PBEsol ΔSCF on r²SCAN+rVV10 geometries gives a Cl atom (bonded to Al; accepting 2 H bonds from O) of intact adsorbed [AlMe2Cl]2 on (101) surface of α-cristobalite SiO2 with a single-silanol density of 4.9 nm⁻² (θ = 0.61 nm⁻²) (remark: its lab check passed, but had no case like this; partly dissociated, with a bond stretched by over 18%) a core-level Cl 2p3/2 binding energy (from the vacuum level of the adsorbate-free surface, calibrated to one measured line) of 204.76 eV. r²SCAN ΔSCF on r²SCAN+rVV10 geometries gives a Cl atom (bonded to Al; accepting an H bond from O; Cl-Al 2.15 Å; one of 2 alike) of intact adsorbed Al2Cl6 on hydroxylated (0001) surface of α-Al2O3 with a bridging OH density of 15.3 nm⁻² (θ = 0.73 nm⁻²) (remark: its lab check passed, but had no case like this; partly dissociated, with a bond stretched by over 18%) a core-level Cl 2p3/2 binding energy (from the vacuum level of the adsorbate-free surface, calibrated to one measured line) of 202.75 eV. RPBE ΔSCF on r²SCAN+rVV10 geometries gives a Cl atom (in Cl4W; bonded to W, and to Ti of the surface; one of 4 alike) of reacted WCl6 (split into Cl4W (on N and Ti) and 2 × Cl (on Ti)) on TiN(100) (clean surface) (θ = 0.86 nm⁻²) (remark: its lab check passed, but had no case like this; other products may be lower) a core-level Cl 2p3/2 binding energy (from the Fermi level, calibrated to one measured line) of 199.13 eV. r²SCAN ΔSCF on r²SCAN+rVV10 geometries gives a Cl atom (bonded to Si, and to Ti of the surface; one of 2 alike) of intact adsorbed SiCl2 on clean (001) face of TiSi2 in the C54 structure (θ = 0.64 nm⁻²) (remark: its lab check passed, but had no case like this; the thin slab distorts; the surface is metastable, as it has a lower form; at best metastable, as a reacted form is lower) a core-level Cl 2p3/2 binding energy (from the Fermi level, calibrated to one measured line) of 199.56 eV. RPBE ΔSCF on r²SCAN+rVV10 geometries gives a Cl atom (bonded to Si of the surface) of reacted WCl5 (split into Cl4W (on Ni and Si) and Cl (on Si)) on bare NiSi(010), in the setting Pnma, whose b is the shortest axis (coverage 0.89 per nm²) (remark: its lab check passed, but had no case like this; the thin slab distorts; the surface is metastable, as it has a lower form; other products may be lower) a core-level Cl 2p3/2 binding energy (from the Fermi level, calibrated to one measured line) of 198.55 eV. PBEsol ΔSCF on r²SCAN+rVV10 geometries predicts that a Cl atom (in AlCl2; bonded to Al, and to Hf of the surface; accepting an H bond from O) of reacted AlCl3 (split into AlCl2 (on Hf and O) and Cl (on Hf)) on hydroxylated monoclinic HfO2(001) surface (7.6 bridging OH/nm²) (θ = 0.95 nm⁻²) (remark: its lab check passed, but had no case like this; other products may be lower) has a core-level Cl 2p3/2 binding energy (from the vacuum level of the adsorbate-free surface, calibrated to one measured line) of 203.92 eV. PBEsol ΔSCF on r²SCAN+rVV10 geometries gives a Cl atom (bonded to Cu of the surface) of reacted SiHCl3 (split into Cl2HSi (on Cu and O) and Cl (on Cu)) on bare Cu2O(111) (coverage 0.81 per nm²) (remark: its lab check passed, but had no case like this; another termination may be more stable; the surface is metastable, as it has a lower form; includes a rearrangement of the slab; other products may be lower) a core-level Cl 2p3/2 binding energy (from the vacuum level of the adsorbate-free surface, calibrated to one measured line) of 203.22 eV. r²SCAN ΔSCF on r²SCAN+rVV10 geometries gives a Cl atom (in Cl2Ti; bonded to Ti, and to Co of the surface; one of 2 alike) of the adsorbed product of the step TiCl3* → TiCl2* + Cl* (earlier: TiCl4 dissociates at its bond to Cl) on clean Co(0001) (θ = 1.19 nm⁻²) (remark: its lab check passed, but had no case like this; the product may have lower forms) a core-level Cl 2p3/2 binding energy (from the Fermi level, calibrated to one measured line) of 198.50 eV. r²SCAN ΔSCF on r²SCAN+rVV10 geometries gives a Cl atom (bonded to Si; accepting 2 H bonds from O) of intact adsorbed Si2Cl6 on Si3N4(0001) (β phase, OH: 6.0 nm⁻², NH: 6.0 nm⁻²) (θ = 0.67 nm⁻²) (remark: its lab check passed, but had no case like this; the surface is metastable, as it has a lower form; partly dissociated, with a bond stretched by over 18%; a bond of the surface opens) a core-level Cl 2p3/2 binding energy (from the vacuum level of the adsorbate-free surface, calibrated to one measured line) of 203.77 eV. r²SCAN ΔSCF on r²SCAN+rVV10 geometries predicts that a Cl atom (in Cl3Si; bonded to Si; one of 2 alike) of reacted Si2Cl6 (split into Cl3Si (on Pd), 2 × Cl (on Pd) and ClSi (on Pd)) on bare Pd(111) (coverage 0.95 per nm²) (remark: its lab check passed, but had no case like this; other products may be lower) has a core-level Cl 2p3/2 binding energy (from the Fermi level, calibrated to one measured line) of 198.27 eV. PBEsol ΔSCF on r²SCAN+rVV10 geometries predicts that a Cl atom (in Cl4Ta; bonded to Ta; Cl-Ta 2.33 Å; one of 2 alike) of reacted TaCl5 (split into Cl4Ta (on O and Zn) and Cl (on Zn)) on hydroxylated (0001) surface of wurtzite ZnO with 5.6 bridging OH groups per nm² (θ = 0.92 nm⁻²) (remark: its lab check passed, but had no case like this; the slab has an unscreened polarization field; the slab's own field lowers the top's lines by roughly 0.2 eV against the substrate's; other products may be lower) has a core-level Cl 2p3/2 binding energy (from the vacuum level of the adsorbate-free surface, calibrated to one measured line) of 201.94 eV. PBEsol ΔSCF on r²SCAN+rVV10 geometries predicts that a Cl atom (bonded to 3 F, and to O of the surface) of intact adsorbed ClF3 on bare, unpassivated (-111) surface of the monoclinic polymorph of ZrO2 (θ = 0.75 nm⁻²) (remark: its lab check passed, but had no case like this; at best metastable, as a reacted form is lower; less sure, as electrons probably drifted into a level that the hole pulls down) has a core-level Cl 2p3/2 binding energy (from the vacuum level of the adsorbate-free surface, calibrated to one measured line) of 208.20 eV. r²SCAN ΔSCF on r²SCAN+rVV10 geometries predicts that a Cl atom (bonded to 4 Ta of the surface) of reacted TaCl5 (split into Cl3Ta (on Ta) and 2 × Cl (on Ta)) on clean Ta(110) (θ = 0.81 nm⁻²) (remark: its lab check passed, but had no case like this; other products may be lower) has a core-level Cl 2p3/2 binding energy (from the Fermi level, calibrated to one measured line) of 199.88 eV. PBEsol ΔSCF on r²SCAN+rVV10 geometries predicts that a Cl atom (bonded to 3 W of the surface) of the adsorbed product of the step AlCl3 → AlCl2* + Cl* on clean W(110) (θ = 0.88 nm⁻²) (remark: its lab check passed, but had no case like this; the product may have lower forms) has a core-level Cl 2p3/2 binding energy (from the Fermi level, calibrated to one measured line) of 199.66 eV. RPBE ΔSCF on r²SCAN+rVV10 geometries predicts that a Cl atom (in Cl3W; bonded to W; one of 3 alike) of the adsorbed product of the step WCl4* → WCl3* + Cl* (earlier: WCl5 dissociates at its bond to Cl) on clean Pt(111) (θ = 0.94 nm⁻²) (remark: its lab check passed, but had no case like this; the program warned about the relaxation's electronic state; the product may have lower forms) has a core-level Cl 2p3/2 binding energy (from the Fermi level, calibrated to one measured line) of 198.31 eV. r²SCAN ΔSCF on r²SCAN+rVV10 geometries gives a Cl atom (bonded to Si of the surface) of reacted MoO2Cl2 (split into ClMoO2 (on Si) and Cl (on Si)) on bare Si(111), with adatoms and rest atoms (2×2) (coverage 0.65 per nm²) (remark: its lab check passed, but had no case like this; the real surface's full reconstruction is left out; other products may be lower; less sure, as electrons probably drifted into a level that the hole pulls down) a core-level Cl 2p3/2 binding energy (from the vacuum level of the adsorbate-free surface, calibrated to one measured line) of 203.86 eV. PBEsol ΔSCF on r²SCAN+rVV10 geometries predicts that a Cl atom (bonded to B; accepting 2 H bonds from O; one of 3 alike) of intact adsorbed BCl3 on hydroxylated MgO(111) surface with 13.1 bridging OH groups per nm² (θ = 1.09 nm⁻²) (remark: its lab check passed, but had no case like this; a bond of the surface opens) has a core-level Cl 2p3/2 binding energy (from the vacuum level of the adsorbate-free surface, calibrated to one measured line) of 201.79 eV. PBEsol ΔSCF on r²SCAN+rVV10 geometries gives a Cl atom (bonded to 2 Ga of the surface) of reacted SiMe3Cl (split into C3H9Si (on F) and Cl (on Ga)) on β-Ga2O3(010) fluorinated with 2.9 terminal F and 8.7 bridging F per nm² (θ = 0.73 nm⁻²) (remark: its lab check passed, but had no case like this; the surface is metastable, as it has a lower form; other products may be lower) a core-level Cl 2p3/2 binding energy (from the vacuum level of the adsorbate-free surface, calibrated to one measured line) of 206.56 eV. PBEsol ΔSCF on HSE06 geometries predicts that an added Cl atom (bonded to 1 Zr at 2.42 Å and 2 Hf at 2.52 to 2.82 Å; 0.6 Å into the orthorhombic Hf0.5Zr0.5O2 from the interface) at an O vacancy with added Cl (charge 0; spin moment 1 μB; 0.6 Å into the orthorhombic Hf0.5Zr0.5O2 from the interface) in a stack of orthorhombic-phase (100) Hf0.5Zr0.5O2 on top of a-SiO2 (remark: atoms' shifts narrowly missed their lab check; one small model of the interface; the alloy is an ordered stand-in; the mean of any spin-split line) has a core-level Cl 2p3/2 binding energy (from the valence band maximum of orthorhombic Hf0.5Zr0.5O2, calibrated to one measured line) of 197.27 eV. HSE06 ΔSCF on r²SCAN+rVV10 geometries gives a Cl atom (in ClH2Si; bonded to Si; accepting an H bond from O) of reacted SiH2Cl2 (split into ClH2Si (on O) and Cl (on Ta)) on a-Ta2O5 functionalized with OH at 4.7 groups/nm² (θ = 0.79 nm⁻²) (remark: its lab check passed, but had no case like this; one small patch, and a learned potential made the glass; the surface is metastable, as it has a lower form; other products may be lower) a core-level Cl 2p3/2 binding energy (from the vacuum level of the adsorbate-free surface, calibrated to one measured line) of 204.72 eV. HSE06 ΔSCF on r²SCAN+rVV10 geometries predicts that a Cl atom (bonded to Ge of the surface; one of 2 alike) of reacted GeCl4 (split into Cl2Ge (on Ge) and 2 × Cl (on Ge)) on bare Ge(100), with buckled dimers (p(2×2)) (coverage 0.78 per nm²) (remark: its lab check passed, but had no case like this; other products may be lower) has a core-level Cl 2p3/2 binding energy (from the vacuum level of the adsorbate-free surface, calibrated to one measured line) of 202.81 eV. PBEsol ΔSCF on r²SCAN+rVV10 geometries gives a Cl atom (bonded to W; one of 2 alike) of intact adsorbed WCl6 on clean Rh(111) (θ = 1.01 nm⁻²) (remark: its lab check passed, but had no case like this; at best metastable, as a reacted form is lower; a charge-transfer final state, so the main line may lie higher) a core-level Cl 2p3/2 binding energy (from the Fermi level, calibrated to one measured line) of 197.59 eV. HSE06 ΔSCF on r²SCAN+rVV10 geometries gives a Cl atom (in Cl2HSi; bonded to Si, and to Al of the surface) of reacted SiHCl3 (split into Cl2HSi (on Al and N) and Cl (on Al)) on bare AlN(10-10) (coverage 1.08 per nm²) (remark: its lab check passed, but had no case like this; other products may be lower) a core-level Cl 2p3/2 binding energy (from the vacuum level of the adsorbate-free surface, calibrated to one measured line) of 205.21 eV. PBEsol ΔSCF on r²SCAN+rVV10 geometries gives a Cl atom (bonded to Mo) of intact adsorbed MoO2Cl2 on clean Cu(100) (θ = 0.99 nm⁻²) (remark: its lab check passed, but had no case like this; at best metastable, as a reacted form is lower; a charge-transfer final state, so the main line may lie higher) a core-level Cl 2p3/2 binding energy (from the Fermi level, calibrated to one measured line) of 198.49 eV.